| Compound | Symmetry | System | Method | Remark | Result |
|---|---|---|---|---|---|
| monoclinic InGaZnO4 | P2/m | v_In-Sn_In associate, Ga and Zn ordered in rows, charge -1, spin 1/2, on the In site with 6 O at a mean 2.19 Å and the In site with 6 O at a mean 2.19 Å, about C1 symmetry, nucleus: In with 6 O at 2.14 to 2.22 Å, 5.07 Å from the atom with the most spin | PBEsol on HSE06 geometries | the sign means little, as η is near 1 | C_Q(¹¹⁵In) 150 MHz |
| bixbyite In2O3 | Ia-3 | v_O-C_O associate, charge +1, spin 1/2, about C1 symmetry, nucleus: In with 4 O at 2.06 to 2.30 Å and 1 C at 2.12 Å, 2.12 Å from the atom with the most spin | r2SCAN on HSE06 geometries | this charge is never the stable one | C_Q(¹¹⁵In) -321 MHz; Voronoi atomic spin population ρ -0.006 electrons |